Simulation summary

| Crystal | Symmetry | Functional | Result |
|---|---|---|---|
| rock-salt VO | Fm-3m | HSE | calculated bandgap energy 3.23 eV |
| monoclinic Ba$_{2}$GaSe$_{4}$ | No. 14 | GGA-PBEsol | enthalpy of formation -1.45 eV/atom |
| paraelectric SbSI | Pnma | r2SCAN+D4 | bulk modulus 19 GPa |
| half-Heusler TiNiSb | - | LAK | calculated bandgap energy 0.00 eV |